Simulation summary

α-In2Se3-type monolayer of Al2Se3 at the transition state of uniform reversal with its dipole like the polar form's, polar form with fourfold metal below and sixfold above, applied vertical field D/ε0, positive upward, atoms fixed by PBEsol (remark: not checked against measurements) -> energy difference from the polar phase in an applied field of 2 V/nm 58.88 meV per 5-atom cell